| formula | space group | case | theory | remark | result |
|---|---|---|---|---|---|
| ThCuGeN | P4/nmm | (102) facet | r2SCAN | on (102), with the saddle 0.27 eV below the gas | E_a(NH3(g) dissociative adsorption, r2SCAN) 0.00 eV |
| Mg5ScNb5SiO21 | P1 | - | r2SCANh | - | ΔH_f -3.04 eV/atom |